compound & space group & theory & remark & result & measured \\
\hline
RbAu₂In₂ & No. 12 & DFT (r2SCAN) & - & average QTAIM atomic volume of Rb 26.2 Å³; average QTAIM atomic volume of Au 28.9 Å³; average QTAIM atomic volume of In 27.3 Å³ & - \\
CrMnIr2 & P4/mmm & DFT (r2SCAN) & - & net magnetization 0.092 T; spin polarization at the Fermi level -28 % & - \\
Nb₂ZnIn & No. 123 & DFT (r2SCAN) & - & ratio of absorption cross-section to particle volume for a small sphere suspended in water at wavelengths of 400 to 700 nm 12 μm²/μm³; ratio of absorption cross-section to particle volume for a small sphere suspended in water at wavelengths of 700 to 1350 nm 6.0 μm²/μm³ & - \\
Hf2MnFe & P4/mmm & DFT (r2SCAN) & - & average QTAIM atomic volume of Hf 15.6 Å³; average QTAIM atomic volume of Mn 18.0 Å³; average QTAIM atomic volume of Fe 18.4 Å³ & - \\
Ag3IrF7 & Cm & DFT (r2SCAN) & - & valence-band effective DOS at room temperature 2.3e+20 cm^-3; energy offset ΔE to the next same-spin valence band 0.13 eV; magnitude of the VBM offset between spin channels 0.16 eV & - \\
Ac₂CrO₆ & No. 15 & DFT (r2SCAN) & - & n(Cr 3d) per atom summed over filled states 3.9; DOS-weighted average of E − E_VBM over occupied Cr 3d states -4.70 eV; n(Ac 6d) per atom summed over filled states 1.1; DOS-weighted average of E − E_VBM over occupied Ac 6d states -1.94 eV; n(Ac 5f) per atom summed over filled states 0.4; DOS-weighted average of E − E_VBM over occupied Ac 5f states -1.51 eV & - \\
YCmCl₆ & No. 5 & hybrid DFT (HSE06) & - & theoretical Eg 5.57 eV & - \\
PrNi4Cd & F-43m & DFT (r2SCAN) & - & interband ε2 at 3 eV 11; interband ε2 at 5 eV 9.5 & - \\
CaFe2AsN & Cmcm & DFT (r2SCAN) & - & Vzz at the Ca nucleus 2.11 ×10²¹ V/m²; (Vxx − Vyy)/Vzz at the Ca site 0.16; magnitude of the Ca quadrupole coupling constant 2.08 MHz; highest NQR transition frequency for Ca 0.445 MHz; Vzz at the Fe nucleus -2.63 ×10²¹ V/m²; (Vxx − Vyy)/Vzz at the Fe site 0.62 & - \\
ordered ZnSe₀.₂₅S₀.₇₅ & No. 215 & r2SCAN shifted to the HSE06 gap & - & photon energy at which the direct absorption coefficient reaches 10 μm⁻¹ 4.33 eV; α_direct at λ = 589 nm 0.00 per μm; ideal solar cell efficiency for a 0.5 μm thick absorber with direct absorption only 3.8 % & - \\
Nd₃Ga₅O₁₂ & No. 230 & DFT (r2SCAN) & - & elastic stiffness constant C11 281 GPa; elastic stiffness constant C12 114 GPa; elastic stiffness constant C44 84.0 GPa & C11 277.81 GPa (garnet, single crystal, 293 K), C12 111.5 GPa (garnet), C44 83.81 GPa (garnet, single crystal, 293 K) \\
Rh₂Ga₁₃ & No. 2 & DFT (r2SCAN) & - & average QTAIM atomic volume of Rh 19.1 Å³; average QTAIM atomic volume of Ga 17.1 Å³ & - \\
KCdAsO₄ & No. 148 & DFT (r2SCAN) & - & average QTAIM atomic volume of K 20.8 Å³; average QTAIM atomic volume of Cd 13.8 Å³; average QTAIM atomic volume of As 8.0 Å³; average QTAIM atomic volume of O 16.4 Å³ & - \\
DyCrO₃ & No. 62 & DFT (r2SCAN) & - & mean local plus induced spin moment per Cr atom 2.93 Bohr magnetons & - \\
Y₂RuIn & No. 123 & DFT (r2SCAN) & - & partial DOS of Y 4d states at EF per eV and Y atom 0.36; partial DOS of Ru 4d states at EF per eV and Ru atom 0.32; partial DOS of In 5s states at EF per eV and In atom 0.019; partial DOS of In 5p states at EF per eV and In atom 0.40 & - \\
Rb3AsCl7 & P4/mbm & r2SCAN+rVV10 & - & distance to the convex hull 51 meV atom⁻¹; crystal binding energy relative to isolated atoms 2.95 eV atom⁻¹; crystallographic density Dx 2.99 g/cm³ & - \\
Cu₃BrCl₃ & No. 176 & r2SCAN+U+rVV10 & - & ⟨q_Bader⟩(Cu) 0.72 e; ⟨q_Bader⟩(Br) -0.44 e; ⟨q_Bader⟩(Cl) -0.57 e & - \\
Sr₂MnO₃S & No. 129 & DFT (r2SCAN) & - & ωp 1.59 eV; rms electron group velocity at EF 3.24 ×10⁵ m/s; resistivity–mean free path product (ρλ) 71.4 ×10⁻¹⁶ Ω m²; ħω_p,min 0.06 eV; Drude plasma energy (maximum over directions) 1.95 eV; electrical resistivity times electron mean free path (ρ·λ) for transport along the best axis 47.6 ×10⁻¹⁶ Ω m² & - \\
Ni9Ga2S2 & I-4m2 & DFT (r2SCAN) & - & S magnetic moment 0.03 Bohr magnetons & - \\
Nd2Zn15Ge2 & R-3m & DFT (r2SCAN) & - & interband ε2 at 0.5 eV 94; interband ε2 at 0.75 eV 85; interband ε2 at 1 eV 48; interband ε2 at 1.25 eV 37; interband ε2 at 1.5 eV 36; interband ε2 at 2 eV 29 & - \\
Co₃MnS₄ & No. 215 & DFT (r2SCAN) & - & (Vxx − Vyy)/Vzz at the S site 0.00; magnitude of the S quadrupole coupling constant 2.37 MHz; highest NQR transition frequency for S 1.19 MHz & - \\
LaMgFe₂Al₇ & No. 55 & DFT (r2SCAN) & - & theoretical Eg 0.00 eV & - \\
Zr5Ga2Bi & I4/mcm & DFT (r2SCAN) & - & partial DOS of Zr 4d states at EF per eV and Zr atom 1.26; partial DOS of Ga 4s states at EF per eV and Ga atom 0.016; partial DOS of Ga 4p states at EF per eV and Ga atom 0.24; partial DOS of Bi 6s states at EF per eV and Bi atom 0.009; partial DOS of Bi 6p states at EF per eV and Bi atom 0.069 & - \\
CsH₃P₂O₇·H₂O & No. 2 & DFT (r2SCAN) & - & theoretical Eg 6.39 eV & - \\
(NH₄)₂CuCl₄·2H₂O & No. 136 & r2SCAN+rVV10 & - & B/G 2.16; vl 4.48 km/s; vt 2.40 km/s; mean acoustic wave velocity 2.68 km/s; ΘD 366 K; minimum lattice thermal conductivity 1.1 W m⁻¹ K⁻¹ & - \\
AgBi2PuO8 & C2/m & DFT (r2SCAN) & - & ΔHf -1.41 eV atom⁻¹ & - \\
Hf₃Ir₂Au₃ & No. 189 & DFT (r2SCAN) & metallic, and in good metals electrons carry most of the heat & B/G 2.49; vl 3.97 km/s; vt 2.03 km/s; mean acoustic wave velocity 2.27 km/s; ΘD 257 K; minimum lattice thermal conductivity 0.64 W m⁻¹ K⁻¹ & - \\
MgRh₆SiSb₃ & No. 187 & DFT (r2SCAN) & - & ΔHf -0.56 eV atom⁻¹ & - \\
SrHgNpBr6 & P312 & r2SCAN+rVV10 & - & average QTAIM atomic volume of Sr 20.0 Å³; average QTAIM atomic volume of Hg 41.7 Å³; average QTAIM atomic volume of Np 19.8 Å³; average QTAIM atomic volume of Br 42.6 Å³ & - \\
ordered Ni₃Sn₀.₂₅Ge₀.₇₅ & No. 123 & DFT (r2SCAN) & - & n(Ge 4s) per atom summed over filled states 1.5; occupied Ge 4s band center relative to the Fermi level -9.79 eV; n(Ge 4p) per atom summed over filled states 3.0; occupied Ge 4p band center relative to the Fermi level -4.94 eV & - \\
Ac₂MgH₈ & No. 44 & r2SCAN+SOC & - & SOC-induced valence-band spin splitting 8 meV; conduction-band spin splitting 0.00 meV & - \\
BaSrCaAu2 & C2/m & DFT (r2SCAN) & - & Vzz at the Ba nucleus 6.27 ×10²¹ V/m²; (Vxx − Vyy)/Vzz at the Ba site 0.10; magnitude of the Ba quadrupole coupling constant 35.8 MHz; highest NQR transition frequency for Ba 17.9 MHz; Vzz at the Sr nucleus 2.87 ×10²¹ V/m²; (Vxx − Vyy)/Vzz at the Sr site 0.53 & - \\